First-principles data

B2GP-PLYP-D3(BJ)//ωB97X-D3(BJ) gives the gas-phase dissociative ionization e⁻ + CH2C≡CH → CH2C + CH⁺ + 2 e⁻ (parent molecule: propargyl radical) (remark: not checked against measurements) a thermochemical threshold energy at 0 K of 17.61 eV.
r2SCAN gives N-adsorbed PtSi(010) surface in the MnP structure, 1 N atom per cell (slab cell with in-plane area A = 134 Å^2) a mean Pt-N bond length between added atoms and the substrate of 2.41 Å and a mean Si-N bond length between added atoms and the substrate of 1.73 Å.
optB88-vdW//rev-vdW-DF2 gives the elementary step CH$_3$CHC* → CH$_2$CHC* + H* on the Si-terminated (011) surface of IrSi (axes b < a < c) (remark: the same calculation in rev-vdW-DF2 missed its lab check) an activation barrier from the adsorbed reactant of 0.97 eV.
PBEsol predicts that an isolated Rh adatom at an Mn-alloyed A-type step edge on Rh(111) (Mn in alternate edge sites) (remark: the adatom is metastable, as it's lower once it enters or rearranges the surface; the added element's arrangement is assumed) has a distance to the nearest Rh atom (at the step's foot) of 2.51 Å, a Bader charge (at the step's foot) of -0.13 e and a magnitude of its Hirshfeld spin moment (at the step's foot) of 0.09 μB.
harmonic transition-state theory on optB88-vdW//rev-vdW-DF2 gives the reaction N2O* → NO* + N* on Ru(0001) precovered with 1.9 (EtCp) per nm² (1.59 nm² cell) (remark: the same calculation in rev-vdW-DF2 missed its lab check on clean surfaces' barriers) a log10 of the forward rate constant in s⁻¹ (200 °C) of 11.5, a log10 of the forward rate constant in s⁻¹ (300 °C) of 11.8, a log10 of the forward rate constant in s⁻¹ (400 °C) of 12.0, a log10 of the backward rate constant in s⁻¹ (300 °C, per site at unit coverages) of -5.0 and a log10 of the reaction probability per collision from the gas (300 °C, if the layer doesn't block it) of 0.0.
PBE0-D3(BJ) predicts that gaseous S(OH) has a S-O distance (centre to ligand) of 1.626 Å, an intrinsic atomic orbital charge on the central S of 0.21 e and a Bader charge on the central S of 0.50 e.
HSE06 predicts that an O self-interstitial in m-HfO$_2$ (charge +1, spin 1/2, about C1 symmetry, nucleus: O with 3 Hf at 2.07 to 2.13 Å and 1 O at 2.20 Å, 2.2 Å from the atom with the most spin) has a net p spin on the atom (in its PAW sphere) of 0.175 electrons.
optB88-vdW//r²SCAN+rVV10 predicts that (tert-butyl)(dimethylamino)dimethylsilane adsorbed on amorphous SiO$_2$ film surface with an areal OH density of 4.1/nm² (1.45 nm² supercell) (remark: not checked against measurements; one patch of a glass that a learned potential made; the slab has a lower form) has a molecular adsorption energy (negative if bound) of -1.28 eV.
HSE06 predicts that an O monovacancy paired with a C dopant on an O site in ordered Hf$_{0.5}$Zr$_{0.5}$O$_2$ (space group Pc) (ordered alloy, lowest-energy configuration for each charge state) (remark: not checked against measurements) has a change in formation energy at a hydrostatic volume change of -1.5% (charge +2, Fermi level at the valence band top) of 64 meV, a change in formation energy at a hydrostatic volume change of +1.5% (charge +2, Fermi level at the valence band top) of -71 meV, a change in formation energy at -2% biaxial strain in the (001) plane (charge +2, Fermi level at the valence band top) of 88 meV, a change in formation energy at +2% biaxial strain in the (001) plane (charge +2, Fermi level at the valence band top) of -145 meV, a change in formation energy at -1% strain under uniaxial stress along [100] (charge +2, Fermi level at the valence band top) of 5 meV and a change in formation energy at +1% strain under uniaxial stress along [100] (charge +2, Fermi level at the valence band top) of -6 meV.
transition-state theory on rev-vdW-DF2//r²SCAN+rVV10 predicts that the reaction [C4H6O2]H* + RuO4 → [C4H6O2]ORuO2(OH)* at a full inhibitor layer of butanoic acid (bound by nPrCOOH + NH2* → C4H7O2* + NH3; 4.3 per nm²) on amorphous Si$_3$N$_4$ surface with 4.3 NH$_2$ nm⁻² and 4.3 NH nm⁻² (cell footprint 1.16 nm², gas pressure set to 10 Pa) (remark: not checked against measurements; its edge-sharing tetrahedra may be unusually reactive; one patch of a glass that a learned potential made; the slab has a lower form; with estimated vibrations) has a log10 of the net rate per site in s⁻¹, ignoring competing reactions (150 °C) of -6.6, a log10 of the net rate per site in s⁻¹, ignoring competing reactions (250 °C) of -5.1 and a log10 of the net rate per site in s⁻¹, ignoring competing reactions (350 °C) of -4.3.
ωB97M-V/SMD//B3LYP-D4 predicts that the second transition state in the aqueous cleavage of the Zn-O bond of Zn(OH)(H2O)2-OGa(OH)2(H2O) (a cluster model of an oxide of In, Ga, Zn or Sn, such as IGZO or ITO) by F⁻ (3 further explicit waters, etchant at 1 mol/L, a path on which the metal first binds the new group; at this point: Zn-O breaks) has an intrinsic atomic orbital charge on the central Zn of 1.56 e and an intrinsic atomic orbital charge on the leaving O of -0.96 e.
LDA gives a parallel bilayer of H-MoTe2 midway between AbA BcB and AbA CaC stacking (stacking order: bottom → top, anions: uppercase) (remark: not checked against measurements) an energy relative to AbA BcB stacking of 26.40 meV per unit cell and an interlayer spacing between the facing atomic planes of 3.513 Å.
r²SCAN+rVV10//rev-vdW-DF2 gives the surface reaction MoOCl$_4$_ads → MoCl$_4$_ads + O_ads on Mo(110) with 3.6 × 10¹⁴ cm⁻² of preadsorbed C$_2$H$_5$ (surface cell area 1.12 nm²) (remark: the same calculation in rev-vdW-DF2 missed its lab check on clean surfaces' barriers; the barrier may be too high, as the path starts above the reactants' lowest state; the layer rearranges into a higher form than its reference, and a lower one may exist) an energy of the transition state relative to the gas-phase reactant of -5.80 eV and an energy of the transition state less that on the clean surface, both relative to the gas of 0.81 eV.
r²SCAN on r²SCAN+rVV10 geometries gives a C atom (bonded to 3 H and Pt; 4.3 Å above the adsorbate-free surface's top heavy atom; one of 2 alike) of intact adsorbed Pt(MeCp)Me3 on 0.25 ML O(fcc)/Ir(111)-(2×2) (coverage 0.98 × 10¹⁴ cm⁻²) (remark: a charge-transfer final state, so the main line may lie higher) a Bader charge of C (with the core hole, counting its charge) of -1.03 e and an adsorbate's gain of Bader electrons with the core hole (which overstates the charge transfer) of 0.62.
LDA on r²SCAN+rVV10 geometries predicts that an isolated slab with 5 metal-atom layers built from bulk P21/c ZrO$_2$ in the (111) orientation (uncovered surfaces) (remark: not checked against measurements) has a surface energy (mean of both faces) of 1.52 J/m2, an energy relative to the bulk monoclinic (P21/c) phase of 468.5 meV per cation and a magnitude of the difference between its faces' vacuum levels of 0.00 eV.
HSE06 on r²SCAN geometries gives an In atom (bonded to 4 O; to 5 O without the defect; 3.42 Å from the defect) at an O vacancy holding one H (charge +1; as H on metal; the missing O was bonded to 2 In and 1 Ga; nearest metals Ga at 1.7 Å, In at 2.1 Å, Zn at 3.3 Å, In at 3.4 Å and In at 3.6 Å) in InGaZnO$_4$ in a low-density amorphous state at 4.75 g/cm³ (remark: such values missed their lab check, which had only other elements; a learned potential made the glass; includes a lasting rearrangement of the glass) a quadrupole coupling C_Q of ¹¹⁵In of 246 MHz.
ωB97M-V//ωB97X-D3(BJ) gives gaseous SiH2(OSiH3) (name: dihydrido(siloxo)silicon) (remark: not checked against measurements) a vertical ionization energy of 8.15 eV, an adiabatic ionization energy of 6.95 eV, a vertical electron affinity of 0.78 eV, an adiabatic electron affinity of 1.57 eV and an anion vertical detachment energy of 2.33 eV.
r2SCAN predicts that a freestanding 0.45-nm-thick (110)-oriented thin film of TiN (space group Fm$\bar{3}$m) (number of atomic layers: 3, T: 300 K, transport axis: [1$\bar{1}$0]) (remark: not checked against measurements) has a ballistic conductance per width of 5.42 G₀/nm, a ballistic conductance per cross-sectional area of 0.934 ×10¹⁵ S/m², a ratio to the bulk's ballistic conductance per area of 0.744 and a ratio to the bulk's conductivity (at the same constant relaxation time) of 0.469.
r²SCAN+rVV10 predicts that orthorhombic Pca2_1 HfO$_2$ doped with Sn on 3.12% of the cation sites, with uncompensated vacancies on 1.56% of the O sites (fully relaxed, one Hf$_{31}$SnO$_{63}$ special quasirandom structure (SQS), single-domain, x_1 along the long axis and x_3 along P, with P referenced to fluorite) (remark: not checked against measurements) has an elastic constant C44 of 93 GPa, an elastic constant C55 of 93 GPa and an elastic constant C66 of 130 GPa.
ωB97M(2)//PBE0-D3(BJ) gives the gas-phase reaction Be(OiPr)2 → Be(OH)(OiPr) + propene (remark: not checked against measurements) an activation enthalpy at 298 K (one step) of 264.2 kJ/mol.
rev-vdW-DF2 gives the band of the Al-N stretch of N bonded to Al and two C (mixed with the motion of the slab's own bonds; one mode per cell) at the reacting site after the step SiMe3(NMe2) → SiMe3* + NMe2* on bare AlN(10-10) (0.9 nm² cell) (remark: the product may have lower forms) a harmonic wavenumber of 614 cm-1.
r²SCAN+rVV10 predicts that the reaction Ni* + pyridine(g) → Ni(py)* (py = pyridine) at the added Ni atom (originally bonded to 4 Cl) on NiCl2(10-14) with one added NiCl2 unit (1.44 nm² cell) (remark: not checked against measurements) has a reaction energy of the ligand's uptake of -2.11 eV.
r2SCAN gives an In monovacancy in CuAu-type In$_{0.5}$Ga$_{0.5}$As (overall spin moment 2 μB when the defect charge is -1, 1 μB when it is -2) (remark: one charge would lose its carrier to a band; such values missed their lab check) an effective phonon energy (charge -1, along the -1/-2 configuration coordinate) of 10 meV, a relaxation energy (charge -2, from the geometry of charge -1) of 0.09 eV, a Huang Rhys factor (charge -2, from the geometry of charge -1) of 7.0 and an effective phonon energy (charge -2, along the -1/-2 configuration coordinate) of 11 meV.
r²SCAN+rVV10 with PBEsol's Born charges and ε∞ predicts that perovskite-phase SrTiO$_3$ with 1 indium and 1 tantalum co-substituted for titanium in every 4 formula units (minimum-energy configuration among those sampled, fully optimized, P1 symmetry, a ≤ b ≤ c in pseudocubic notation, monodomain, clamped-cell response at 0 K) (remark: this method missed its lab check; the cell is polar, so this may be a frozen ferroelectric's response; omits the quantum motion that keeps real SrTiO3 non-polar) has a permittivity between fields of ±1 MV/cm (along c) of 70.6, a polarization induced by 1 MV/cm (along c, in the stiffer sense) of 5.93 μC/cm², an energy density stored at 1 MV/cm (along c, in the stiffer sense) of 2.82 J/cm³, a polarization induced by 1 MV/cm (along c, in the softer sense) of 6.40 μC/cm² and an energy density stored at 1 MV/cm (along c, in the softer sense) of 3.08 J/cm³.